Simulation summary

VPtSi (Pnma, no. 62) by r2SCAN -> Pt–Si nearest-neighbor distance 2.35 Å, V–Si nearest-neighbor distance 2.59 Å
KPuS2 (R-3m) by r2SCAN+rVV10 -> cell volume per atom 26.8 Å³/atom